Simulation summary

AgPd2Sr2 (C2/m)
functional: AM05
theoretical bandgap: 0.00 eV

Sn2Cu4Ti3 (P-62m)
functional: vdW-DF3-opt1
theoretical bandgap: 0.00 eV